CoYB2 [Pnma, #62] | r2SCAN | average Bader volume per Y atom 13.3 Å³ | average Bader volume per Co atom 12.9 Å³ | average Bader volume per B atom 9.9 Å³
PaAc2Cs2S6 [C2/m, #12] | r²SCAN+rVV10 | average Bader volume per Cs atom 39.4 Å³ | average Bader volume per Ac atom 25.4 Å³ | average Bader volume per Pa atom 20.6 Å³ | average Bader volume per S atom 36.3 Å³
La5Sb2AsN [P4/mmm, #123] | r²SCAN+rVV10 | average Bader volume per La atom 24.6 Å³ | average Bader volume per Sb atom 44.3 Å³ | average Bader volume per As atom 42.5 Å³ | average Bader volume per N atom 14.7 Å³
Al5PdRhCa [Imm2, #44] | r2SCAN | average Bader volume per Ca atom 14.5 Å³ | average Bader volume per Rh atom 36.4 Å³ | average Bader volume per Pd atom 34.4 Å³ | average Bader volume per Al atom 11.8 Å³
Al22GdO34 [P-1, #2] | r2SCAN | average Bader volume per Gd atom 28.5 Å³ | average Bader volume per Al atom 3.3 Å³ | average Bader volume per O atom 14.3 Å³
SnScCuSe3 [Cmcm, #63] | r2SCAN | average Bader volume per Cu atom 13.4 Å³ | average Bader volume per Sc atom 10.9 Å³ | average Bader volume per Sn atom 22.6 Å³ | average Bader volume per Se atom 28.3 Å³
Mo2Tl3NaO8 [P-3m1, #164] | r2SCAN | average Bader volume per Na atom 8.7 Å³ | average Bader volume per Tl atom 27.9 Å³ | average Bader volume per Mo atom 10.8 Å³ | average Bader volume per O atom 16.8 Å³
ordered Sn0.5Ge0.5Se [P2_1/m, #11] | r²SCAN+rVV10 | average Bader volume per Sn atom 23.3 Å³ | average Bader volume per Ge atom 18.9 Å³ | average Bader volume per Se atom 28.4 Å³
RhSeBr [C2/m, #12] | r²SCAN+rVV10 | average Bader volume per Rh atom 15.6 Å³ | average Bader volume per Se atom 24.6 Å³ | average Bader volume per Br atom 27.3 Å³
SrLi2SiSe4 [I-42m, #121] | r2SCAN | average Bader volume per Li atom 4.0 Å³ | average Bader volume per Sr atom 20.1 Å³ | average Bader volume per Si atom 7.9 Å³ | average Bader volume per Se atom 38.4 Å³
NiSn2 [P-1] | r2SCAN | average Bader volume per Ni atom 14.1 Å³ | average Bader volume per Sn atom 23.5 Å³
V3O5F3 [Cc, #9] | r²SCAN+U | average Bader volume per V atom 6.9 Å³ | average Bader volume per O atom 13.1 Å³ | average Bader volume per F atom 12.9 Å³
Sr2MgSn2 [C2/m] | r2SCAN | average Bader volume per Sr atom 22.6 Å³ | average Bader volume per Mg atom 9.6 Å³ | average Bader volume per Sn atom 52.3 Å³
LuHO [F-43m] | r2SCAN | average Bader volume per Lu atom 12.2 Å³ | average Bader volume per O atom 13.9 Å³ | average Bader volume per H atom 7.9 Å³
FeNi3Pt12 [P4/mmm] | r2SCAN | average Bader volume per Fe atom 9.3 Å³ | average Bader volume per Ni atom 9.9 Å³ | average Bader volume per Pt atom 15.9 Å³
TaTeBr9 [P2_1/m, #11] | r²SCAN+rVV10 | average Bader volume per Ta atom 12.2 Å³ | average Bader volume per Te atom 20.6 Å³ | average Bader volume per Br atom 36.2 Å³
PdCs2PoO6 [P-3m1, #164] | r2SCAN | average Bader volume per Cs atom 36.3 Å³ | average Bader volume per Pd atom 11.4 Å³ | average Bader volume per Po atom 13.5 Å³ | average Bader volume per O atom 17.0 Å³
C16H15NO4S [P-1, #2] | r²SCAN+rVV10 | average Bader volume per C atom 9.7 Å³ | average Bader volume per H atom 5.8 Å³ | average Bader volume per O atom 15.8 Å³ | average Bader volume per N atom 12.7 Å³ | average Bader volume per S atom 15.8 Å³
DyRh3B [Pm-3m] | r2SCAN | average Bader volume per Dy atom 14.3 Å³ | average Bader volume per Rh atom 17.2 Å³ | average Bader volume per B atom 6.5 Å³
UEuBa2O6 [P2_1/c, #14] | r2SCAN | average Bader volume per Ba atom 24.2 Å³ | average Bader volume per Eu atom 15.8 Å³ | average Bader volume per U atom 14.7 Å³ | average Bader volume per O atom 15.2 Å³
Sc8CN3 [R-3m, #166] | r2SCAN | average Bader volume per Sc atom 13.3 Å³ | average Bader volume per C atom 18.2 Å³ | average Bader volume per N atom 15.3 Å³
Ni10HfY [Pmmm, #47] | r2SCAN | average Bader volume per Y atom 14.0 Å³ | average Bader volume per Hf atom 13.6 Å³ | average Bader volume per Ni atom 12.6 Å³
C14H8Cl4N2OS [P-1, #2] | r²SCAN+rVV10 | average Bader volume per C atom 9.1 Å³ | average Bader volume per H atom 6.5 Å³ | average Bader volume per O atom 14.0 Å³ | average Bader volume per N atom 15.3 Å³ | average Bader volume per S atom 17.9 Å³ | average Bader volume per Cl atom 30.0 Å³
TaIr4Al5 [P4/mmm] | r2SCAN | average Bader volume per Ta atom 20.1 Å³ | average Bader volume per Ir atom 23.2 Å³ | average Bader volume per Al atom 5.5 Å³
Tl6Hg2Te3 [P-1, #2] | r²SCAN+rVV10 | average Bader volume per Hg atom 28.0 Å³ | average Bader volume per Tl atom 30.6 Å³ | average Bader volume per Te atom 39.7 Å³
NiLa3Ge3 [C2/m, #12] | r2SCAN | average Bader volume per La atom 24.6 Å³ | average Bader volume per Ni atom 17.2 Å³ | average Bader volume per Ge atom 26.1 Å³
AgGa5Se8 [C2] | r2SCAN | average Bader volume per Ag atom 22.6 Å³ | average Bader volume per Ga atom 14.9 Å³ | average Bader volume per Se atom 31.5 Å³
VCa2F8 [C2/m, #12] | r²SCAN+U | average Bader volume per Ca atom 11.4 Å³ | average Bader volume per V atom 6.5 Å³ | average Bader volume per F atom 14.3 Å³
CoNiAsO6 [P-31c, #163] | r²SCAN+U | average Bader volume per Ni atom 8.5 Å³ | average Bader volume per Co atom 6.5 Å³ | average Bader volume per As atom 5.8 Å³ | average Bader volume per O atom 10.7 Å³
PuNaRb2OF5 [I4mm, #107] | r²SCAN+U | average Bader volume per Rb atom 26.2 Å³ | average Bader volume per Na atom 7.8 Å³ | average Bader volume per Pu atom 16.5 Å³ | average Bader volume per O atom 18.3 Å³ | average Bader volume per F atom 16.7 Å³
ScSbTe [Pnma, #62] | r²SCAN+rVV10 | average Bader volume per Sc atom 12.2 Å³ | average Bader volume per Sb atom 28.6 Å³ | average Bader volume per Te atom 34.8 Å³
In3Ta2Zr4N3 [C2/c, #15] | r2SCAN | average Bader volume per Zr atom 14.2 Å³ | average Bader volume per Ta atom 16.9 Å³ | average Bader volume per In atom 24.5 Å³ | average Bader volume per N atom 11.5 Å³